formula; space group; system; method; remark; result
reaction Rh(C2H4)2(Cp)* → Rh(C2H4)2* + (Cp)* on Rh(211) precovered with 11.2 H per nm²; -; 1.78 nm² surface supercell; harmonic transition-state theory on optB88-vdW//rev-vdW-DF2; "the same calculation in rev-vdW-DF2 missed its lab check on clean surfaces' barriers; an adsorbate's ring lies on the surface, and has nearly left its metal; an adsorbed state may be short-lived; no saddle, as the path falls straight to the products; may be too fast, as any rise to the separated fragments isn't counted"; "log₁₀ of the forward rate constant kf (s⁻¹) at 200 °C 12.2; log₁₀ of the forward rate constant kf (s⁻¹) at 300 °C 12.4; log₁₀ of the forward rate constant kf (s⁻¹) at 400 °C 12.6"
clean Mo(110); -; "band of the bend of CH bonded to two C and Mo (mixed with the in-plane vibration of H bonded to three Mo; the 2nd highest in wavenumber of 3 such; one mode per cell) at the reacting site after the step C5H5* → C5H4* + H* (earlier: Cp is adsorbed alone), 1.1 nm² supercell"; rev-vdW-DF2; "such values missed their lab check in r2SCAN+rVV10; the product may have lower forms"; harm. freq. 826 cm-1
indium gallium oxide (amorphous, 2 In per 1 Ga); -; "O atom (bonded to 1 In and 2 Ga; 3.91 Å from the defect) at interstitial H (charge -1; as H on metal; nearest metals Ga at 1.6 Å, In at 2.1 Å, In at 2.6 Å, In at 3.2 Å and In at 3.5 Å)"; LAK on r²SCAN geometries; "such values missed their lab check; a learned potential made the glass; usually not the lowest form at this charge"; nuclear quadrupole coupling constant C_Q of ¹⁷O 3.45 MHz
amorphous indium gallium zinc oxide with an atomic ratio of In:Ga:Zn = 1:4:1; -; "O atom (bonded to 1 In, 2 Ga and 1 Zn; 3.37 Å from the defect) at an O vacancy (charge +2; the missing O was bonded to 3 In and 1 Ga; nearest metals In at 2.4 Å, In at 2.5 Å, In at 2.5 Å, Ga at 2.5 Å and Ga at 3.2 Å)"; r2SCAN; "such values missed their lab check; a learned potential made the glass; includes a lasting rearrangement of the glass"; "nuclear quadrupole coupling constant C_Q of ¹⁷O 4.31 MHz; asymmetry parameter of the nuclear quadrupole interaction 0.47"
aqueous cleavage of the Si-Si bond of SiH(NH2)2-SiH3 (a cluster model of silicon-rich nitride) by water; -; in neat water with 3 additional explicit waters, associative route; LC-ωPBE-D3(BJ)/SMD//B3LYP-D4; "this method missed its lab check; the change with temperature is unreliable"; "lg(k/s⁻¹) per bond from Eyring theory in pure H2O at 80 °C 1.4; lg(k/s⁻¹) per bond from Eyring theory in pure H2O at 160 °C 2.0"
the aqueous cleavage of the Si-O bond of SiH(SiH3)2-OH (a cluster model of silicon) by F⁻; -; 3 further explicit waters, etchant at 1 mol/L, associative path; ωB97M-V/C-PCM//B3LYP-D4; "this method missed its lab check; in ωB97M-V/SMD it lies below a neighboring minimum, so is no barrier from that side"; Gibbs free energy of TS2 (Si–O bond cleavage with 2 H transfers) relative to the separated reactants at 25 °C 79.6 kJ/mol
low-density a-InGaZnO4 (ρ = 5.53 g/cm³); -; "In atom (bonded to 5 O; to 4 O without the defect; 2.72 Å from the defect) at an O vacancy with one H 2.5 Å away (charge -1; as H on metal; the missing O was bonded to 4 In; the metals nearest to the vacant site are In at 1.9 Å, In at 2.0 Å, In at 2.5 Å, In at 2.7 Å and Ga at 3.6 Å)"; LAK on r²SCAN geometries; "such values missed their lab check, which had only other elements; a learned potential made the glass; metals trap two of the electrons, and in HSE06 such forms are almost never as stable as charge +1; includes a lasting rearrangement of the glass; the sign means little, as η is near 1"; C_Q(¹¹⁵In) 171 MHz
H interstitial near the o-Hf0.5Zr0.5O2(100)/a-SiO2 interface; -; amorphous SiO2 layer, 1.8 Å away from interface 1, bonded to 1 oxygen when the charge is +1 and to 1 silicon when it is -1; HISS; "one site in one model; the same calculation in HSE06 missed its lab check"; defect charge transition energy (+1/-1) above the valence band edge of orthorhombic Hf0.5Zr0.5O2 4.36 eV
aqueous half-reaction [Cu(C2H3O2)3(H2O)2]⁻ + e⁻ ⇌ [Cu(C2H3O2)3]²⁻ + 2 H2O; -; ligand, in any protonation state: acetate; r²SCAN-D4/SMD//B3LYP-D4 with no outer waters and a literature proton hydration energy; "the same calculation in ωB97M-V/SMD missed its lab check; the method's mean absolute error on like measurements is 0.26 V"; standard half-cell reduction potential versus SHE -0.58 V
O substituting for N at the Σ7 (21-30) twin boundary in WC-type TaN; -; solute concentration at the boundary of 1 atom/0.90 nm²; r2SCAN; "not checked against measurements; the cut leaves faces that lie above the crystal's plain ones"; "free-surface minus interface segregation energy per solute atom (Rice-Wang, negative = embrittling), with the most stable site on either fracture surface -0.71 eV; segregation-induced change in ideal work of fracture per unit area, solute at its most stable site on either fracture surface -0.13 J m⁻²; surface segregation energy from a substitutional site in bulk TaN, solute at its most stable site on either fracture surface (negative if bound) -2.07 eV"
vacancy on an As site with N incorporated, near the interface of Al2O3 on GaAs(001) with As termination; -; top interface Al2O3/GaAs(001) with As termination, no. 1, 0.7 Å on the GaAs side; r2SCAN; "one site in one model; includes a wider rearrangement of the stack; the defect moves or rebonds away from this site; not checked against measurements"; "energy of reaction for passivation, with the atomic chemical potential fixed by N2 molecules and EF at the centre of the GaAs band gap (negative if energy is released) -1.74 eV; passivation energy ΔE_pass with NH3 as precursor and 3/2 H2 as by-product (negative = exothermic), EF at midgap of GaAs -0.75 eV"
reaction of Rh(CH2CHCH2)3 with HBr to form Rh(CH2CHCH2)2Br and CH3CHCH2 in the gas phase; -; -; ωB97M-V//ωB97X-D3(BJ); this method missed its lab check on activation energies; enthalpy barrier at 298 K with respect to the free reactants on the singlet potential energy surface 28.2 kJ/mol
α-cristobalite SiO2(101) slab bearing 4.9 single silanols (≡Si-OH) per square nanometer of surface; -; "band of the torsion of OH bonded to Si (mixed with the antisymmetric Ru-C stretch of C bonded to O and Ru; one mode per cell) at the reacting site after the step Ru(chd)(CO)3 → Ru(chd)(CO)2* + CO (chd = 1,3-cyclohexadiene), 1.6 nm² supercell"; r²SCAN+rVV10; "not checked against measurements; the product may have lower forms"; infrared intensity per cell for polarization perpendicular to the surface 0.9 km/mol
aqueous-phase Si–N bond breaking by H3PO4 in silicon nitride modeled by the Si(OH)3-NHSiH3 cluster; -; explicit solvation by 2 further H2O, 1 mol dm⁻³ etchant, by an associative mechanism; B3LYP-D4/C-PCM; "this method missed its lab check; ωB97M-V's Si-N barriers are far below those from measured etch rates"; free energy rise between the two structures that determine the ωB97M-V barrier (25 °C) 30.8 kJ/mol
VF5(cr); -; chain structure, space group Pnma, 8 formula units per primitive cell; r²SCAN-D4//rev-vdW-DF2; "the same calculation in rev-vdW-DF2 missed its lab check on differences between like compounds; melting and decomposition are ignored"; "log10(p_vap/Pa) at -175 °C -12.9; log10(p_vap/Pa) at -125 °C -3.6; log10(p_vap/Pa) at -75 °C 1.0; log10(p_vap/Pa) at 25 °C 5.5; T_subl at p_sat = 1 Torr 216 K"
4H-SiC; P63mc; F on C's site next to vanadium (V, which isn't a vacancy) on Si's site, 4H polytype, charge -1, spin 3/2, on the hexagonal site of Si and the quasi-cubic site of C, about Cs symmetry, nucleus: C with 3 Si at 1.84 Å and 1 V at 2.04 Å, 2.04 Å from the atom with the most spin; HSE06; -; "¹³C Fermi contact term a -9.94 MHz; b(¹³C) (where A∥ = a + 2b) -0.44 MHz; Voronoi atomic spin population ρ -0.001 electrons; local s-channel spin population (PAW-sphere projection) -0.005 electrons; atomic p spin population ρp (PAW sphere) -0.023 electrons"
amorphous In-Ga-Zn oxide (In:Ga:Zn = 1:2:1); -; O atom (neighbours Ga at 1.82 Å (which has 4 O), Zn at 2.03 Å (4 O), In at 2.11 Å (6 O)), defect-free, quenched sample 8, 1 eV broadening, energy scale calibrated to ZnO's measured peak; LAK with a full core hole on r²SCAN geometries; "such values missed their lab check; a learned potential made the glass"; "O K-edge absorption onset at a cross section of 0.25 Mb 531.81 eV; centroid energy of the O K-edge absorption spectrum between 528 and 548 eV 538.33 eV; 1st peak energy in O K-XANES (of 3 peaks) 533.7 eV; absorption peak position E_peak at the O K edge (peak 2 of 3) 537.4 eV; O K-edge absorption peak energy (3rd of 3 peaks) 543.2 eV"
ZnO; -; point defect Cr(Zn), charge state +1, 3 unpaired electrons, free-carrier scattering neglected, directionally averaged; r²SCAN + T-matrix and Boltzmann transport; "this method missed its lab check on dopants that give free carriers; the defect's scattering is probably a little low; leaves out scattering by the defect's spin or reorientation"; "lattice heat conductivity for 1 × 10¹⁷ defects per cubic centimetre at 300 K 48.1 W/(m K); lattice thermal conductivity at 300 K for a defect concentration of 1 × 10¹⁸ cm⁻³ 47.8 W/(m K); lattice thermal conductivity (LTC) with 1 × 10^19 defects/cm^3 at T = 300 K 45.6 W/(m K); lattice thermal conductivity at 300 K for a defect concentration of 1 × 10²⁰ cm⁻³ 34.1 W/(m K); κL at 300 K with 1 × 10²¹ defects/cm³ 14.5 W/(m K)"
Si(100)-(2×1):Cl with Cl–Si–Si–Cl dimers; -; "Cl atom (in Cl2S, which has no bond to the surface; bonded to S; one of 2 alike) of reacted SOCl2 (split into Cl2S (with no bond to the surface) and O (on Si)), at a coverage of 0.85/nm²"; r²SCAN+rVV10; other products may be lower; "bond length d(Cl-S) 2.02 angstrom; height relative to the topmost heavy atom of the surface before adsorption 2.0 angstrom"
aqueous conversion of [TiF(OH)2(H2O)3] (octahedral, doublet) to [TiF(OH)2(H2O)2] (trigonal bipyramidal, doublet); -; balanced with H2O(l); ωB97M-V/SMD//B3LYP-D4 with no outer waters; not checked against measurements; ΔG°(25 °C) 3.7 kJ/mol
the transition state of the gas-phase protolysis CrO2Cl2 + (CH3)2NNH2 → CrO2(CH3N(CH3)NH)Cl + HCl; -; singlet path; ωB97X-D3(BJ); -; "forming H–Cl bond length 1.80 angstrom; BO_Mayer(H–Cl) of the forming bond 0.37"
solid Fe(C13H15N2)2 (C13H15N2 has SMILES CC(C)(C)[N-]c1cccc2cccnc12); -; molecular crystal, space group C2/c, Z = 4 in the primitive cell; rev-vdW-DF2; -; "average iron–nitrogen bond length 1.991 angstrom; shortest intermolecular carbon–hydrogen contact distance 2.65 angstrom; min. intermol. H-H dist. 2.17 angstrom; min. intermol. C-C dist. 3.34 angstrom; shortest intermolecular iron–carbon contact distance 4.33 angstrom"
wurtzite AlN; P63mc; Hf on Al's site next to Ti on Al's site, charge 0, spin 1, about C1 symmetry, nucleus: Al with 4 N at 1.86 to 1.91 Å, 3.2 Å from the atom with the most spin; r²SCAN on HSE06 geometries; the isotropic part lacks core polarization; "²⁷Al isotropic hyperfine coupling constant 10.6 MHz; b(²⁷Al) = (A∥ − A_iso)/2 0.82 MHz"
LiNbO3; R3c; LiNbO3-type, equibiaxial tensile strain in the (11-20) plane, relaxed along the plane normal; RPBE; -; "mean in-plane true stress σ∥ (biaxial ε = 0.8%) 1.46 GPa; mean in-plane true stress σ∥ (biaxial ε = 2%) 3.44 GPa; mean in-plane true stress σ∥ (biaxial ε = 4%) 5.88 GPa; mean in-plane true stress σ∥ (biaxial ε = 6%) 6.94 GPa"
V_Si near the Al2O3/4H-SiC(0001) interface; -; in 4H-SiC at 0.8 Å from interface 1, the Si-face (0001) side contacting Al2O3, (3C, 1O)-coordinated site; HSE06; "one site in one model; a broken-symmetry spin state"; "total spin moment in charge state -1 1 μB; shortest O-C distance across the vacancy in charge state -1 3.17 angstrom; largest Hirshfeld-projected spin on any one atom, an C atom, charge state -1 0.58 μB"
slab model of the tetragonal Hf0.5Zr0.5O2 (101) surface (P42/nmc, free-standing, 6 cation layers); -; indexed on a 3.6 × 3.6 × 5.2 Å cell, Hf and Zr in alternate planes, with 2 H2O taken up on each face, doped with 1 Sr for Hf and 1 O vacancy per 45 Å² cell, dopants in the second cation layer at the face with the higher vacuum level before doping; r²SCAN on r²SCAN+rVV10 geometries; "not checked against measurements; includes a lasting rearrangement of the host; sensitive to the arrangement of H"; change in vacuum level difference upon doping (initially higher-E_vac face minus initially lower-E_vac face) -1.54 eV
adsorbed CCCC(CF)O → adsorbed CCCC(C)O + adsorbed F on η2-CuAl(001) with Al/Cu termination, lattice axes labelled so that b < c < a; -; -; optB88-vdW//rev-vdW-DF2; "not checked against measurements; the surface itself rearranges"; energy of reaction with all species adsorbed separately -2.15 eV
IrAl; Pm-3m; diffusion of interstitial I; r²SCAN + harmonic transition-state theory; "not checked against measurements; the real crystal is probably full of vacancies, unlike this ideal one; the small cell strains the interstitial, raising its energy; the small cell strains the saddle, raising its energy; most of the impurity would be trapped at vacancies, so a measured diffusivity would be lower"; "log10 diffusivity (m²/s, T = 100 °C) -23.8; log10 diffusivity (m²/s, T = 400 °C) -16.3; log10 diffusivity (m²/s, T = 800 °C) -12.8; Arrhenius activation energy Ea of diffusion at 400 °C 1.25 eV; log₁₀[D₀/(m² s⁻¹)] at 400 °C -6.9"
H_O (one H on an O site) in amorphous In-Sn-Zn oxide with In:Sn:Zn = 1:1:1; -; site-averaged; DD-PBE0 + transition-state theory with r²SCAN prefactors; "a learned potential made the glass; not checked against measurements; in r2SCAN it would probably ionise first at some sites"; "log10 of the jump rate in Hz at 100 °C, lowest-barrier H hop between metal neighbours, charge state +1 -14.0; log10 of the jump rate in Hz at 250 °C, lowest-barrier H hop between metal neighbours, charge state +1 -6.1; log10 of the jump rate in Hz at 400 °C, lowest-barrier H hop between metal neighbours, charge state +1 -1.8"
Si3N4; P63/m; (11-21) cleavage, β-Si3N4 structure type, cut between atomic planes spaced 0.52 Å, symmetric Si termination; r2SCAN; -; "cohesive stress at a rigid separation of 0.15 Å 38.2 GPa; cohesive stress at a rigid separation of 0.3 Å 58.1 GPa; cohesive stress at a rigid separation of 0.45 Å 66.7 GPa; cohesive stress at a rigid separation of 0.56 Å 68.2 GPa; cohesive stress at a rigid separation of 0.6 Å 68.1 GPa; cohesive stress at a rigid separation of 0.8 Å 63.6 GPa"
indium zinc oxide (amorphous, 1 In per 3 Zn); -; O atom (bonded to 4 Zn at 1.86 to 2.04 Å), quenched structure 7, no defects; r2SCAN; "such values missed their lab check; a learned potential made the glass"; "nuclear quadrupole coupling constant C_Q of ¹⁷O 1.66 MHz; asymmetry parameter of the nuclear quadrupole interaction 0.59"
O vacancy decorated with 2 H atoms in the interfacial region of HfO2 on Ge(001); -; 0.4 Å deep in a-HfO2 from interface 1 (top (001) surface of Ge); r2SCAN; "one site in one model; a nearby site is lower; a lower state of another sort isn't counted; includes a wider rearrangement of the stack; a lower structure may be missing; a broken-symmetry spin state; the passivant doesn't stay bonded at the defect; not checked against measurements"; passivation energy gain relative to 2 free H atoms (positive = bound), for charge +2 both with and without the added atoms 6.86 eV